First-principles data

Calculations on the Mg(Si)–F(C) pair in 4H-SiC (P6₃mc) (4H polytype, charge 0, spin 1/2, on the hexagonal site of C and the quasi-cubic site of Si, about C1 symmetry, nucleus: Si with 4 C at 1.87 to 1.90 Å, 3.11 Å from the atom with the most spin) with r2SCAN on HSE06 geometries (remark: this charge is never the stable one; the isotropic part lacks core polarization) yield an isotropic ²⁹Si hyperfine coupling a of -19.7 MHz and an axial ²⁹Si hyperfine coupling b (A∥ = a + 2b) of -1.10 MHz.